1. VGeO4 [I41md]: PBEsol (remark: doubtful: the cell and its end members may not have kept one structure) GeO2–VO2 mixing energy (P42/mnm endmembers as reference) 37.91 meV per atom